DFT results

1. orthorhombic FeB2 (iron diboride) [Pnma, #62], ε_biax = +2% in the (010) plane: BLYP computed direct gap Eg,dir 0.503 eV